Calculated properties

When Nb on Hf's site next to interstitial F in monoclinic HfO2 [P21/c] (charge +1, spin 1/2, about C1 symmetry, nucleus: Hf with 7 O at 2.04 to 2.24 Å, 4.23 Å from the atom with the most spin) is calculated with DFT-HSE06, the N↑ − N↓ in the atom's Voronoi cell is 0.005 electrons, the PAW-sphere p spin population of the atom is 0.001 electrons and the d-orbital spin population in the atom's PAW sphere is 0.004 electrons.